According to r2SCAN+rVV10, LaAuSnTe3 (space group Cmcm, no. 63) has a barycentre of the filled part of the Sn 5s band referenced to the valence band edge Ev of -6.36 eV, an electron occupation of the 5p subshell per tin atom of 1.8, an electron occupation of the 5s subshell per tellurium atom of 1.8, a barycentre of the filled part of the Te 5s band referenced to the valence band edge Ev of -11.15 eV, an electron occupation of the 5p subshell per tellurium atom of 4.4 and a barycentre of the filled part of the Te 5p band referenced to the valence band edge Ev of -2.56 eV.
At the r2SCAN+rVV10 level, TlMgTeI (space group P3m1) shows a barycentre of the filled part of the Te 5p band referenced to the valence band edge Ev of -1.74 eV, an electron occupation of the 5p subshell per iodine atom of 5.4 and a barycentre of the filled part of the I 5p band referenced to the valence band edge Ev of -2.17 eV.
According to r2SCAN+rVV10, Rb3Ac2ScTe6 (space group C2/m, no. 12) has a barycentre of the filled part of the Ac 5f band referenced to the valence band edge Ev of -2.13 eV, an electron occupation of the 5s subshell per tellurium atom of 1.7, a barycentre of the filled part of the Te 5s band referenced to the valence band edge Ev of -9.66 eV, an electron occupation of the 5p subshell per tellurium atom of 4.8 and a barycentre of the filled part of the Te 5p band referenced to the valence band edge Ev of -1.31 eV.
At the r2SCAN+rVV10 level, InICl2 (space group P-1, no. 2) shows a barycentre of the filled part of the Cl 3p band referenced to the valence band edge Ev of -2.17 eV.
At the DFT-r2SCAN level, CsGd2Cu3S5 (space group Cmcm, no. 63) shows a barycentre of the filled part of the Cu 3d band referenced to the valence band edge Ev of -1.88 eV, an electron occupation of the 3p subshell per sulfur atom of 4.9 and a barycentre of the filled part of the S 3p band referenced to the valence band edge Ev of -3.24 eV.
According to r2SCAN+rVV10, InTeBr (space group P21/c, no. 14) has a barycentre of the filled part of the Te 5p band referenced to the valence band edge Ev of -1.81 eV, an electron occupation of the 4p subshell per bromine atom of 5.4 and a barycentre of the filled part of the Br 4p band referenced to the valence band edge Ev of -1.87 eV.
At the DFT-r2SCAN level, SrAgSbS3 (space group P21/m) shows a barycentre of the filled part of the S 3p band referenced to the valence band edge Ev of -2.71 eV.
According to DFT-r2SCAN, spinel AgInCr4S8 has a barycentre of the filled part of the Cr 3d band referenced to the valence band edge Ev of -2.04 eV, an electron occupation of the 3p subshell per sulfur atom of 4.7 and a barycentre of the filled part of the S 3p band referenced to the valence band edge Ev of -3.01 eV.
According to r2SCAN+rVV10, Cs2AgU2S6 (space group C2/m, no. 12) has a barycentre of the filled part of the U 5f band referenced to the valence band edge Ev of -1.40 eV, an electron occupation of the 3p subshell per sulfur atom of 4.6 and a barycentre of the filled part of the S 3p band referenced to the valence band edge Ev of -2.96 eV.
According to r2SCAN+rVV10, RbLa2CuSe4 (space group Cmcm) has a barycentre of the filled part of the Cu 3d band referenced to the valence band edge Ev of -1.52 eV, an electron occupation of the 4p subshell per selenium atom of 4.8 and a barycentre of the filled part of the Se 4p band referenced to the valence band edge Ev of -2.31 eV.
At the r2SCAN+rVV10 level, Tl3IBr2 (space group P-3m1, no. 164) shows a barycentre of the filled part of the Br 4p band referenced to the valence band edge Ev of -2.16 eV.
According to r2SCAN+rVV10, K3Sb2Cl9 (space group P-3m1, no. 164) has a barycentre of the filled part of the Cl 3p band referenced to the valence band edge Ev of -3.21 eV.
According to r2SCAN+rVV10, CsGdSeS (space group P63mc, no. 186) has a barycentre of the filled part of the Se 4p band referenced to the valence band edge Ev of -1.17 eV, an electron occupation of the 3p subshell per sulfur atom of 4.9 and a barycentre of the filled part of the S 3p band referenced to the valence band edge Ev of -1.61 eV.
At the DFT-r2SCAN level, CaZnSnAs2 (space group Cmc21, no. 36) shows a barycentre of the filled part of the As 4s band referenced to the valence band edge Ev of -10.66 eV, an electron occupation of the 4p subshell per arsenic atom of 4.4 and a barycentre of the filled part of the As 4p band referenced to the valence band edge Ev of -2.50 eV.
According to r2SCAN+rVV10, Mn2TeS6 (space group C2/m, no. 12) has a barycentre of the filled part of the S 3p band referenced to the valence band edge Ev of -3.44 eV.
According to r2SCAN+rVV10, PdPaBr6 (space group C2/m, no. 12) has a barycentre of the filled part of the Br 4p band referenced to the valence band edge Ev of -2.94 eV.